Calculated properties

- Ba2HfPbO6 (Cmmm), on the lattice of Sr2HfPbO6: r2SCAN mean electron mass 0.23 m_e
- Al3AsSb2 (Cm): r2SCAN mean electron mass 0.14 m_e
- Tl<sub>3</sub>ClBr<sub>2</sub> (No. 187), ε<sub>biax</sub> = +2.4% in the (0001) plane, all other strains zero: PBE mean electron mass 0.31 m_e
- ilmenite MgTiO<sub>3</sub>, uniaxial strain ε = -2% along [11-20]: PBEsol (remark: doubtful: the k-points may have missed a band edge, or a crossing of bands) mean electron mass 3.25 m_e
- Al2PAs (P3m1), on the lattice of Ga2PAs: PBEsol mean electron mass 0.39 m_e
- GeSi5N8 (Pm), +1.5% biaxial strain in the (001) plane: PBE+D3(BJ) mean electron mass 0.51 m_e
- TaVO<sub>5</sub> (No. 6), in the TaNbO<sub>5</sub> lattice: LDA (remark: doubtful) mean electron mass 0.62 m_e
- YAl<sub>2</sub>BN<sub>4</sub> (No. 6): PBE mean electron mass 0.34 m_e
- trigonal Mg<sub>3</sub>As<sub>2</sub>, +2% (10-10) biaxial strain: PBE+D3(BJ) mean electron mass 0.23 m_e
- Sc<sub>2</sub>InGa<sub>3</sub>N<sub>6</sub> (No. 6), +0.75% (010) biaxial strain: PBEsol mean electron mass 0.22 m_e
- CSi<sub>2</sub>O<sub>6</sub> (No. 21): PBEsol mean electron mass 0.61 m_e
- LuH<sub>3</sub>O<sub>3</sub> (No. 173): TPSS (remark: doubtful: the cell may not be fully relaxed) mean electron mass 0.46 m_e